{"formula": "Fe2MnNi", "sg": "P3m1", "xc": "MACE-MPA-0 (machine-learned potential)", "K0 [GPa]": 141}
{"formula": "Ge3Si3N8", "sg": "Imm2", "case": "ε_biax = -1.5% in the (001) plane", "xc": "GGA-PBEsol", "calculated lowest direct bandgap [eV]": 2.121}
{"formula": "NiAg2Cu4", "sg": "I4mm", "xc": "PET-OMat-S (machine-learned potential)", "lowest zone-center optical phonon frequency (negative if imaginary) [cm-1]": 71.02}
{"formula": "Al4Se3S", "sg": "P3m1", "xc": "PBE+D3(BJ)", "hole effective mass (harmonic mean over directions) [m_0]": 0.467, "VRH shear modulus G [GPa]": 18.76, "E_VRH [GPa]": 46.95, "elastic tensor component C11 [GPa]": 96.69, "elastic tensor component C12 [GPa]": 25.67}
{"formula": "YSc2InN4", "sg": "P4mm", "case": "at p = 2.5 GPa", "xc": "GGA-PBE", "volumetric change [%]": -1.449}
{"formula": "RuO4", "sg": "C2/c", "case": "ε_biax = +1.5% in the (100) plane", "xc": "rev-vdW-DF2", "calculated energy gap [eV]": 2.35}
{"formula": "ZrVTa2Ti2C6", "sg": "P3m1", "case": "ε_biax = -3% in the (0001) plane", "xc": "GGA-PBEsol", "unit-cell parameter a [angstrom]": 3.014, "c lattice constant [angstrom]": 15.43, "density [g/cc]": 9.195, "nearest-neighbor distance averaged over all atoms [angstrom]": 2.142, "shortest Ti–X distance (X in the first shell) [angstrom]": 2.116, "maximum first-shell bond length around titanium [angstrom]": 2.162}
{"formula": "Mo6NiS8", "sg": "R-3", "xc": "GGA-PBEsol", "V/N [Å3/atom]": 17.0}